First-principles data

formula & space group & method & result \\
\hline
InWMoO4 & P1 & r2SCAN & density 7.10 g/cm³; energy above competing phases 122 meV/atom; cohesive energy 5.60 eV/atom; states at Fermi level 0.07 per eV per atom \\
MoSb2O8 & P2_1 & r2SCAN & density 5.94 g/cm³; energy above competing phases 39 meV/atom; cohesive energy 4.65 eV/atom \\
Mo2CdMgSr2Ba2O12 & R-3 & r2SCAN+rVV10 & density 6.06 g/cm³; cohesive energy 5.63 eV/atom \\
RbSr3AsI4 & P21/m & r2SCAN & density 3.89 g/cm³; energy above competing phases 29 meV/atom; cohesive energy 3.34 eV/atom \\